With HSE06, we obtain for the F-decorated V_O near the interface between Al₂SiO₅ and GaN(0001) (a-Al₂SiO₅/GaN(0001) Ga-face, interface 1, 0.8 Å into the a-Al₂SiO₅) (remark: one site in one model; not checked against measurements) a binding energy (positive if bound) relative to interstitial F 2.7 Å into the amorphous Al2SiO5 (Fermi level at the CBM of GaN) of 0.75 eV.